formula & space group & system & functional & lattice constant a [Å] & lattice constant c [Å] & density [g/cm³] & mean distance to the nearest neighbour [Å] & shortest distance from Ag to its first shell of neighbours [Å] & longest distance from Ag to its first shell of neighbours [Å] \\
\hline
AgSbOTe & No. 156 & at 2 GPa & PBE+D3(BJ) & 3.402 & 24.29 & 7.637 & 2.441 & 2.315 & 2.919 \\